First-principles data

With transition-state theory on r2SCAN+rVV10 (no better than guessing on published processes), we obtain for the initial uptake of tricarbonyl(trimethylenemethane)ruthenium after the inhibitor aniline (100 Pa; a full layer wherever it stays) on bare Ru(0001) vs. methylated amorphous SiO2 standing in for SiOCH, σ(Si-CH3) = 2.8 nm⁻², σ(OH) = 1.4 nm⁻² (precursor supplied at 10 Pa) (remark: this method missed its lab check on sticking probabilities; first steps on ideal surfaces, not a film's selectivity; one patch of a glass that a learned potential made; the slab may have a lower form; this approach missed its lab check on selectivity; uptake on Ru(0001) may be too high; uptake on SiOCH is rough) a base-10 logarithm of the uptake rate on Ru(0001) relative to SiOCH at 150 °C of 11.0.